DFT results

crystal  symmetry  functional  volume [Å³ per atom]
intermetallic DyPt2Sn  #194  PBE  20.5
niobium iron gold germanide (NbFe6Au2Ge4)  #191  r2SCAN  14.5